Simulation summary

Calculations on IrSn$_4$ (Ccce, no. 68) (uniaxial [001] strain of +2%, laterally clamped) with DFT-PBEsol (remark: doubtful) yield an electronic density of states near the Fermi level (within about 0.2 eV) of 0.427 states/eV per atom and an E(ε) − E(0) of 4.342 meV per atom.

Calculations on Ba$_5$AuZn$_4$ (P4/mmm, no. 123) (uniaxial strain ∥ [100]: -1.5%) with DFT (r2SCAN) yield an electronic density of states near the Fermi level (within about 0.2 eV) of 0.849 states/eV per atom, an E(ε) − E(0) of 0.868 meV per atom and a tension-positive uniaxial stress of -0.591 GPa.

With DFT-PBEsol, we obtain for BaScTi$_2$O$_6$ (P4/mmm, no. 123) (same cell size and shape as BaLaTi$_2$O$_6$) an electronic density of states near the Fermi level (within about 0.2 eV) of 0.409 states/eV per atom.

With DFT (LDA), we obtain for Pd$_5$Ag (C2/m, no. 12) ((001) biaxial strain, ε = +2%) an electronic density of states near the Fermi level (within about 0.2 eV) of 1.672 states/eV per atom, an E(ε) − E(0) of 11.46 meV per atom and a mean in-plane stress σ$_∥$ (positive = tensile) of 5.953 GPa.

With r²SCAN+rVV10, we obtain for VSeTe (P3m1, no. 156) an electronic density of states near the Fermi level (within about 0.2 eV) of 0.643 states/eV per atom, an average band velocity magnitude at E$_F$ of 2.145 10⁵ m/s, a spin polarization P close to the Fermi level of 78.86 % and a maximum atom-resolved spin moment of 1.465 μ_B.

With MS2, we obtain for TaAgGa$_2$ (P4/mmm, no. 123) (same cell size and shape as TaCuGa$_2$) an electronic density of states near the Fermi level (within about 0.2 eV) of 0.229 states/eV per atom and an average band velocity magnitude at E$_F$ of 7.601 10⁵ m/s.

With r²SCAN+SOC, we obtain for AgInSn (C2/m, no. 12) (uniaxial [001] strain of +2%, laterally clamped) an electronic density of states near the Fermi level (within about 0.2 eV) of 0.447 states/eV per atom.

Calculations on SmCoGe (P4/nmm, no. 129) with DFT-PBEsol yield an electronic density of states near the Fermi level (within about 0.2 eV) of 3.402 states/eV per atom, a spin polarization P close to the Fermi level of 78.66 % and a maximum atom-resolved spin moment of 5.494 μ_B.